First-principles data

crystal; symmetry; case; theory; remark; result
ClO3STb; Pnma; -; r2SCAN+rVV10; 4f moments left out; net spin moment 0.0 μ_B/atom
As7FeGe8Te20; Cm; -; r2SCAN+rVV10; -; average volume per atom 27 Å3/atom
(0001)-oriented B4ScTi surface; P6/mmm; -; r2SCAN; -; surface energy per unit area 3.5 J/m²
(102)-oriented GeIn2N4Zn surface; I-42m; -; r2SCAN; -; ionization energy 5.2 eV
O6Ta3Ti; R-3; -; r2SCAN+rVV10; -; net spin moment 0.0 μ_B/atom
N3O2Zr8; C2/m; -; r2SCAN; -; average volume per atom 15 Å3/atom
(101)-oriented nickel oxide hydroxide surface; Cm; -; r2SCAN+U+rVV10; may be polar; surface energy per unit area 0.8 J/m²
TiMoC2; P63/mmc; (10-10) surface; r2SCAN; -; work function 3.9 eV
Cd23Hg8OsTe32; P222; -; r2SCAN+rVV10; -; "modulus of rigidity 13 GPa; Young's modulus of elasticity 34 GPa"
NaLi2CrO4; I-42m; (101) surface; r2SCAN; -; "ΔE_ads(H2O) with the XC functional of this run -0.92 eV; ΔE_ads(NH3) with the XC functional of this run -0.75 eV; adsorption energy difference (H2O minus NH3) with the functional used in the calculation -0.18 eV"
Ba2BeN2; C2/m; -; HSE06; -; "theoretical lowest direct bandgap 1.74 eV; theoretical fundamental gap including spin–orbit effects 1.75 eV"
KCr4O8; I4/m; -; r2SCAN; -; "modulus of rigidity 59 GPa; Young's modulus of elasticity 158 GPa"
ThCr2Si2-type As2BaCo2; I4/mmm; -; r2SCAN+rVV10; -; E_f -0.6 eV atom⁻¹
Fe3Ir4; I4/mmm; isolated Sr solute atom; r2SCAN; -; "enthalpy of solution of Sr 2.20 eV; strontium solution energy E_sol at saturation 3.29 eV; relaxation volume of the Sr solute 13.4 Å^3"
La3Bi3O11; Pn-3; -; HSE06; -; E_f -2.0 eV atom⁻¹
4H-SiC; P63mc; As on Si's site; a hydrogen-like model (on r2SCAN's band mass); a hydrogen-like estimate; "ionisation energy of the defect's deepest level with respect to the nearer band edge (HSE06) 0.05 eV; As donor level below the conduction band minimum (HSE06) 0.05 eV"
(112)-oriented ordered Mg0.5Cd0.5Te surface; P-4m2; -; r2SCAN+rVV10; -; ionization energy 5.8 eV
La4OZn2; I4/mmm; -; r2SCAN+rVV10; with most of the surface rearranged; "Wulff-averaged surface energy 1.02 J/m²; equilibrium crystal shape (ECS) flatness 1.09; elongation of the equilibrium crystal habit 1; Wulff crystal sphericity 0.97; ΔEf (5 nm particle) -0.832 eV atom⁻¹"
MgN6Zr5; C2/m; wavelength: 633, thickness: 10; r2SCAN; -; "minimum plasma energy over polarizations 4.72 eV; intermediate-to-maximum principal plasma frequency ratio 0.88; width of the transparency window above the lowest plasmon 0.04 eV; 633 nm reflectivity 82 %; negative of the ratio of the real to the imaginary part of the permittivity at 633 nm 2.65; color coordinate L* 88"
Sr3Ni2In3; C2/m; -; r2SCAN; -; "elongation of the equilibrium crystal habit 1.17; equilibrium crystal shape (ECS) flatness 1.22; area fraction of the dominant facet family in the Wulff shape 28 %; Wulff-averaged surface energy 0.71 J/m²; ΔEf (5 nm particle) -0.224 eV atom⁻¹; Wulff crystal sphericity 0.91"
CoIrBe2; Fm-3m; -; r2SCAN; -; E_f -0.4 eV atom⁻¹
Zr2AgCd; P4/mmm; -; r2SCAN; -; "modulus of rigidity 40 GPa; Young's modulus of elasticity 106 GPa"
AlFeLi2O4; C2221; element: Fe; PBEsol+U+V (U and V by linear response); -; largest atomic magnetic moment from PBEsol+U+V 3.70 μB
chalcopyrite copper indium sulfide; -; -; the study of doping limits (r2SCAN+rVV10, against HSE06's band edges); -; "p-type pinning level E_pin − E_VBM -0.19 eV; E_CBM − E_pin for n-type doping -0.201 eV"